DFT results

Calculations on a nearest-neighbor Se_Si–Clᵢ pair in diamond cubic silicon (charge +1, atom: Cl with 1 Si at 2.06 Å, part of the defect) with PBEsol ΔSCF on r²SCAN geometries (remark: such values missed their lab check, which had only other elements; one k-point can split like atoms by about 0.3 eV) yield a core-level Cl 2p binding-energy shift (relative to interstitial Cl at charge +1) of -1.17 eV.